First-principles data

Calculations on an O atom (bonded to C; one of 2 alike) of intact adsorbed CoCp(CO)2 on Ge(100)-p(2×2) (clean, buckled dimers) (coverage 0.78 per nm²) with r2SCAN ΔSCF on r2SCAN+rVV10 geometries (remark: its lab check passed, but had no case like this; less sure, as electrons probably drifted into a level that the hole pulls down) yield an O 1s BE (vs. E_vac of the adsorbate-free surface, one-point calibration to experiment) of 538.70 eV.
Calculations on an O atom (bonded to C, and to Hf of the surface; O-C 1.27 Å, O-surface Hf 2.26 Å) of intact adsorbed Co(CO)3(NO) on hydroxylated monoclinic HfO2(-111) surface (2.3 terminal OH/nm², 2.3 bridging OH/nm²) (coverage 0.76 per nm²) with PBEsol ΔSCF on r2SCAN+rVV10 geometries (remark: its lab check passed, but had no case like this; a bond of the surface opens) yield an O 1s BE (vs. E_vac of the adsorbate-free surface, one-point calibration to experiment) of 536.62 eV and an EB(O 1s) − EB(substrate O 1s) of 1.27 eV.
With r2SCAN ΔSCF on r2SCAN+rVV10 geometries, we obtain for an O atom (in C5HF6O2; bonded to C, and to Y of the surface) of reacted hexafluoroacetylacetone (enol) (split into C5HF6O2 (on Y) and H (on O)) on clean Y2O3(111) (bixbyite, space group Ia-3) (coverage 0.52 per nm²) (remark: its lab check passed, but had no case like this; other products may be lower; less sure, as electrons probably drifted into a level that the hole pulls down) an O 1s BE (vs. E_vac of the adsorbate-free surface, one-point calibration to experiment) of 537.38 eV, an EB(O 1s) − EB(substrate O 1s) of 3.57 eV and a final-state term of ΔEB(O 1s) relative to the substrate peak of 0.66 eV.
With PBEsol ΔSCF on r2SCAN+rVV10 geometries, we obtain for an O atom (bonded to C; one of 2 alike) of intact adsorbed RuCpEt(CO)2 on adsorbate-free Cu (111) facet (coverage 1.14 per nm²) (remark: its lab check passed, but had no case like this) an O 1s BE (vs. EF, one-point calibration to experiment) of 531.75 eV.
With PBEsol ΔSCF on r2SCAN+rVV10 geometries, we obtain for an O atom (bonded to C) of intact adsorbed CO on clean (101)-oriented anatase-type TiO2 surface (coverage 0.86 per nm²) (remark: less sure, as electrons probably drifted into a level that the hole pulls down) an O 1s BE (vs. E_vac of the adsorbate-free surface, one-point calibration to experiment) of 541.12 eV and an EB(O 1s) − EB(substrate O 1s) of 5.45 eV.
Calculations on a surface O atom (bonded to H and 2 Al, and to Co of the adsorbate; donating an H bond to O; 0.1 Å above the adsorbate-free surface's top heavy atom; one of 2 alike) beside the adsorbed product of the step O-H* + CoCp2 → O-Co(C5H5)* + CpH on hydroxylated α-Al2O3(0001), with 15.3 bridging OH per nm² (coverage 0.73 per nm²) with HSE06 ΔSCF on r2SCAN+rVV10 geometries (remark: its lab check passed, but had no case like this; the program warned about the relaxation's electronic state; the product may have lower forms) yield an O 1s BE (vs. E_vac of the adsorbate-free surface, one-point calibration to experiment) of 535.56 eV and an EB(O 1s) − EB(substrate O 1s) of 1.40 eV.
With HSE06 ΔSCF on r2SCAN+rVV10 geometries, we obtain for a surface O atom (bonded to H and 2 Zn; donating an H bond to O; 0.1 Å above the adsorbate-free surface's top heavy atom) beside the adsorbed product of the step O-Ga(NMe2)2* + H2O → O-Ga(NMe2)(OH)* + HNMe2 (earlier: Ga(NMe2)3 monomer binds at O-H and loses NMe2 as HNMe2) on ZnO(0001) (wurtzite, hydroxylated, 5.6 bridging OH/nm²) (coverage 0.92 per nm²) (remark: its lab check passed, but had no case like this; the slab has an unscreened polarization field; the slab's own field lowers the top's lines by roughly 0.2 eV against the substrate's; the product may have lower forms) an O 1s BE (vs. E_vac of the adsorbate-free surface, one-point calibration to experiment) of 533.38 eV and an EB(O 1s) − EB(substrate O 1s) of 0.26 eV.
Calculations on an O atom (in CO; bonded to C; one of 2 alike) of the adsorbed product of the step W(CO)5* → W(CO)4* + CO* (earlier: W(CO)6 dissociates at its bond to CO) on adsorbate-free Co (0001) facet (coverage 1.19 per nm²) with r2SCAN ΔSCF on r2SCAN+rVV10 geometries (remark: its lab check passed, but had no case like this; the product may have lower forms) yield an O 1s BE (vs. EF, one-point calibration to experiment) of 530.80 eV.
Calculations on an O atom (in C2HF3O2; bonded to H and C; accepting an H bond from O) of reacted CF3COOH (inserted into a surface Si-N bond) on a-Si2N2O terminated by NH2 (1.7 nm⁻²), OH (3.4 nm⁻²) and NH (3.4 nm⁻²) (coverage 0.85 per nm²) with r2SCAN ΔSCF on r2SCAN+rVV10 geometries (remark: its lab check passed, but had no case like this; one small patch, and a learned potential made the glass; the surface is metastable, as it has a lower form; other products may be lower) yield an O 1s BE (vs. E_vac of the adsorbate-free surface, one-point calibration to experiment) of 538.72 eV, an EB(O 1s) − EB(substrate O 1s) of 2.37 eV, an initial-state contribution to the substrate-referenced oxygen 1s binding-energy shift of 1.39 eV and a final-state term of ΔEB(O 1s) relative to the substrate peak of 0.98 eV.
Calculations on a surface O atom (bonded to H and 2 La, and to C of the adsorbate; 0.3 Å above the adsorbate-free surface's top heavy atom) beside intact adsorbed acetic acid on (0001) face of hexagonal-phase La2O3 after hydroxylation, with OH at an areal density of 10.0 nm⁻² (coverage 0.83 per nm²) with HSE06 ΔSCF on r2SCAN+rVV10 geometries (remark: its lab check passed, but had no case like this; one of several forms of this termination; the surface is metastable, as it has a lower form; at best metastable, as a reacted form is lower; a bond of the surface opens; a little less sure, as it converged slowly) yield an O 1s BE (vs. E_vac of the adsorbate-free surface, one-point calibration to experiment) of 536.11 eV.
Calculations on an O atom (in C2H3O2; bonded to C; accepting 2 H bonds from O) of reacted acetic acid (split into C2H3O2 (on Zr) and H (on O)) on hydroxylated (001) face of monoclinic-phase ZrO2 bearing 7.5 bridging OH groups per square nanometer (coverage 0.93 per nm²) with PBEsol ΔSCF on r2SCAN+rVV10 geometries (remark: its lab check passed, but had no case like this; other products may be lower) yield an O 1s BE (vs. E_vac of the adsorbate-free surface, one-point calibration to experiment) of 536.63 eV and an EB(O 1s) − EB(substrate O 1s) of 1.49 eV.
With r2SCAN ΔSCF on r2SCAN+rVV10 geometries, we obtain for an O atom (in HO2; bonded to H and O, and to In of the surface) of the adsorbed product of the step OH* + H2O2 → OOH* + H2O on hydroxylated bixbyite In2O3(111), with 3.4 bridging OH per nm² (coverage 0.56 per nm²) (remark: the product may have lower forms; less sure, as electrons probably drifted into a level that the hole pulls down) an O 1s BE (vs. E_vac of the adsorbate-free surface, one-point calibration to experiment) of 538.22 eV, an EB(O 1s) − EB(substrate O 1s) of 4.35 eV and a final-state term of ΔEB(O 1s) relative to the substrate peak of 1.24 eV.